DFT results

tetragonal HfCuGe$_2$(100) surface (P4/nmm, #129), terminated by HfCuGe$_2$ over HfCuGe$_2$
functional: r2SCAN
direction-averaged surface stress (tensile positive): 1.2 N/m

orthorhombic Ti$_3$Sn$_7$O$_{20}$ (Cmmm, #65), Ti vacancy defect, site 2a at 0 0 0
functional: r2SCAN with HSE06 band edges
remark: further charges may be stable
E(3-/4-) - E$_{VBM}$: 1.91 eV
E$_{CBM}$ - E(3-/4-): 1.80 eV

monoclinic zirconium oxide, Si–Ti complex (Si$_{Zr}$–Ti$_{Zr}$)
functional: PBE0
remark: the host may rearrange around Si_Zr–Ti_Zr(+2); the host may rearrange around Si_Zr–Ti_Zr(+3)
E(3+/2+) - E$_{VBM}$: 0.69 eV

orthorhombic yttrium trifluoride, Y vacancy diffusion, q=-3
functional: HSE06
remark: not checked against measurements
migration barrier for a nearest-neighbor hop of 3.59 Å: 2.65 eV

tetragonal Ag$_3$InAl$_2$Se$_6$ (I$\bar{4}$, #82), Se vacancy defect, site 8g at 0.23 0.26 0.12, in the growth that favours it most
functional: r2SCAN+rVV10 with HSE06 band edges
energy of defect formation with the Fermi level at the gap centre: 1.78 eV

hexagonal LaNi$_4$B(0001) surface (P6/mmm, #191), terminated by LaNi$_2$ over 3 Ni
functional: r2SCAN
electron work function: 3.41 eV

tetragonal PrCuSb$_2$(001) surface (P4/nmm, #129), terminated by Pr over Sb
functional: r2SCAN
electron work function: 2.21 eV

orthorhombic Ca$_2$AgBiS$_4$ (Fmm2, #42), antisite Ca on the Bi sublattice, in the growth that favours it most
functional: r2SCAN with HSE06 band edges
remark: further charges may be stable
energy of defect formation with the Fermi level at the gap centre: 0.10 eV